Calculations on the (100) surface of HgZnTe2 (Pmc21) (ending in ZnTe over HgTe, from the bulk band edges) with r²SCAN+rVV10 yield an EA of 4.54 eV.
With DFT-HSE06, we obtain for substitutional gallium on the aluminum site (Ga_Al) in θ-alumina (remark: shallow levels aren't counted) a stable charge state for all Fermi levels in the gap of 0 e.
Calculations on substitutional chlorine on the oxygen site (Cl_O) in C2H5NaO6P2Zn (P21/c) (at (0.38, 0.54, 0.08) on a 4e lattice site) with DFT-HSE06 yield a (+/-) CTL above the VBM of 4.03 eV and a (+/-) CTL below the CBM of 2.55 eV.
With r²SCAN+rVV10, we obtain for the (110) surface plane of Sr2Bi3 intermetallic (Pnna) (terminated by Bi over Bi and Bi) a tensile surface stress τ averaged over in-plane directions of 0.5 N/m.